DFT results

ωB97M-V//ωB97X-D3(BJ) predicts that the gas-phase dissociation CHF2O⁺ (rearranged) → HCOF + F⁺ (parent molecule: difluoromethoxy radical) (remark: not checked against measurements) has a dissociation energy at 0 K of 11.28 eV.

ωB97M-V//PBE0-D3(BJ) gives the gas-phase reaction [AlCl2(NEt2)]2 → 2 AlCl2(NEt2) (remark: not checked against measurements) a dissociation enthalpy at 298 K of 282.9 kJ/mol, a Gibbs energy of reaction at 298 K and 1 bar of 211 kJ/mol, a Gibbs energy of reaction at 500 K and 1 bar of 165 kJ/mol and a Gibbs energy of reaction at 700 K and 1 bar of 121 kJ/mol.

HSE06-D3//r2SCAN+rVV10 predicts that the BH₃ adsorption complex on Si₀.₅Ge₀.₅(100)-(2x1) at an hydrogen coverage of one atom per dimer atom (coverage 0.82 per nm², intact) (remark: not checked against measurements; one random arrangement of the alloy; counts from the monomer, though the vapour can be largely dimers) has an adsorption energy (negative if bound) of -0.95 eV.

r2SCAN predicts that a Zn atom (bonded to 5 O; 3.53 Å from the defect) at an O vacancy (charge 0; the missing O was bonded to 2 Ga and 1 Zn; nearest metals Ga at 1.5 Å, Ga at 1.8 Å, Zn at 2.7 Å, Ga at 3.4 Å and Zn at 3.5 Å) in amorphous mixed oxide of indium, gallium and zinc in the atomic proportions 1:3:2 (remark: not checked against measurements; a learned potential made the glass; with the core hole its sign may differ) has an initial-state Zn 1s binding-energy shift (relative to its element's mean in the defect-free film) of -0.09 eV and an initial-state Zn 1s binding-energy shift (relative to the same atom without the defect) of 0.07 eV.

B2GP-PLYP-D3(BJ)//ωB97X-D3(BJ) gives the gas-phase ion-pair formation e⁻ + HCNH → HCN⁺ + H⁻ + e⁻ (parent molecule: iminomethyl radical) (remark: not checked against measurements) a thermochemical threshold energy at 0 K of 13.72 eV.

r2SCAN ΔSCF on r2SCAN+rVV10 geometries predicts that an O atom (bonded to C, and to Ru of the surface; one of 3 alike) of intact adsorbed tricarbonyl(2,3-dimethylbutadiene)ruthenium on Ru(0001), with a quarter layer of O in hcp hollows (2×2) (coverage 0.99 per nm²) (remark: not checked against measurements; at best metastable, as a reacted form is lower) has a core-level O 1s binding-energy shift (relative to O bonded to C in gaseous Ru(dmbd)(CO)3, after adding the adsorbate-free surface's work function) of -2.85 eV, an initial-state part of the O 1s shift (relative to O bonded to C in gaseous Ru(dmbd)(CO)3, after adding the adsorbate-free surface's work function) of 0.10 eV and a final-state (screening) part of the O 1s shift (relative to O bonded to C in gaseous Ru(dmbd)(CO)3, after adding the adsorbate-free surface's work function) of -2.95 eV.

RPBE gives N segregated to the coincidence interface between Mo(001) and TiN(001) (one solute atom per 0.79 nm², matched at 8:9 surface cells, rotated by 45°, TiN strained by -0.7% and -0.7%) (remark: not checked against measurements; an idealized interface, with no sites tried inside the TiN) a segregation energy from an interstitial site in bulk Mo (negative if bound) (most stable site) of -1.67 eV.

r2SCAN predicts that polar o-Hf₀.₅Zr₀.₅O₂ with 6.25% of the cations replaced by Sr and 3.12% of the O sites left vacant as compensation ((001) film at 0% biaxial strain, one quasi-random Hf15Zr15Sr2O62 cell, single domain, axis 1 the long one and 3 along the polarization as counted from fluorite) (remark: not checked against measurements) has an elastic constant C44 of 85 GPa, an elastic constant C55 of 72 GPa and an elastic constant C66 of 100 GPa.

r2SCAN-D4/SMD//B3LYP-D4 gives aqueous-phase scission of the hafnium–oxygen bond in Hf(OH)₃-OHf(OH)₃ (a molecular model for HfO₂) by the HF₂⁻ ion (no further explicit waters, etchant at 1 mol/L, a path on which the metal first binds the new group) (remark: this method missed its lab check; the metal has fewer neighbors than in many solids, so may react far more easily than its film; the metal may hold too few waters; with so few waters the separated reactants lie too high, so the etchant seems too reactive; ωB97M-V's barriers on metals are below measured ones; forms with a further bridge, which can be much lower, were left out) a Gibbs energy barrier at 25 °C (largest rise from the reactants or any minimum reached first) of 58.0 kJ/mol and a log10 of the Eyring rate per bond in s⁻¹ (25 °C, 1 mol/L of etchant) of 2.6.

r2SCAN on HSE06 geometries gives Cu on Ti's site in tetragonal SrTiO3 (space group I4/mcm) (charge -2, spin 1/2, about C1 symmetry, nucleus: O with 1 Ti at 1.81 Å, 1 Cu at 2.10 Å and 4 Sr at 2.59 to 2.87 Å, 2.1 Å from the atom with the most spin, mean of 2 alike) (remark: some of the distortion may be the host's own) a quadrupole coupling eQVzz/h of ¹⁷O of -0.55 MHz and a net spin on the atom (in its Voronoi cell) of 0.015 electrons.

PBEsol predicts that substitutional Si on the Al site at the Σ5 (310)[001] symmetric tilt grain boundary in L1₂-ordered Al₃Sc (one solute atom per 1.06 nm²) (remark: not checked against measurements) has a Rice-Wang change in the work of separation per solute atom (negative if embrittling) (solute left where the cleavage finds it) of -0.20 eV.

PBEsol ΔSCF on r2SCAN geometries gives a P dopant on a N site in AlN (charge 0, atom: N with 4 Al at 1.90 to 1.91 Å, 4.9 Å from the defect) (remark: such values missed their lab check) a core-level N 1s binding-energy shift (relative to the perfect crystal) of 0.16 eV.

transition-state theory on rev-vdW-DF2//r2SCAN+rVV10 gives the ligand transfer F* + Hacac → acac* + HF, which hands acac to a top Hf atom (originally bonded to 6 F) on HfF₄ surface with (100) orientation (1.52 nm² cell) (remark: r2SCAN+rVV10 missed its lab check on barriers; the products lie above the transition state) a log10 of the rate constant of crossing the barrier in s⁻¹ (from the adsorbed state, 150 °C) of 6.9, a log10 of the rate constant of crossing the barrier in s⁻¹ (from the adsorbed state, 250 °C) of 8.1 and a log10 of the rate constant of crossing the barrier in s⁻¹ (from the adsorbed state, 350 °C) of 8.9.

ωB97M-V//ωB97X-D3(BJ) predicts that the gas-phase dissociative ionization e⁻ + Ni(NMe2) → Ni + NMe2⁺ + 2 e⁻ (remark: not checked against measurements; the double hybrid and the other functionals disagree; a ground state's spin is unsure; the ion is taken intact, though it has a lower isomer) has a thermochemical threshold energy at 0 K of 11.06 eV.

r2SCAN gives the complex formed by a Mg dopant on a Hf site and a N dopant on an O site in ZrHfO₄ (space group Pc) (polar orthorhombic phase, Hf and Zr in alternate (001) planes, charge -1, on the O site with 2 Hf at 2.04 to 2.14 Å and 1 Zr at 2.17 Å) (remark: such values missed their lab check) an initial-state O 1s binding-energy shift from the perfect crystal (one atom 1.3 Å from the defect's centre) of 1.11 eV, an initial-state O 1s binding-energy shift from the perfect crystal (one atom 2.2 Å from the defect's centre) of -0.61 eV, an initial-state O 1s binding-energy shift from the perfect crystal (one atom 2.4 Å from the defect's centre) of -0.55 eV, an initial-state O 1s binding-energy shift from the perfect crystal (one atom 2.6 Å from the defect's centre) of -0.47 eV, an initial-state O 1s binding-energy shift from the perfect crystal (one atom 3.0 Å from the defect's centre) of -0.52 eV and an initial-state O 1s binding-energy shift from the perfect crystal (one atom 3.1 Å from the defect's centre, the lower in value of 2 sorts there) of -0.58 eV.

r2SCAN gives H_i near the interfaces of HfO₂ with a SiO₂ interlayer on Si(110) (2.7 Å into the amorphous SiO2 from interface 3, the second interface of SiO2 with HfO2, bonded to 1 O at charge +1, bonded to 2 Hf at charge -1) (remark: one site in one model; one charge is only metastable; its depth differs with its charge; the same calculation in HSE06 missed its lab check) a transition level above valence band of Si (+1/0) of 3.05 eV and a transition level above valence band of Si (0/-1) of -1.84 eV.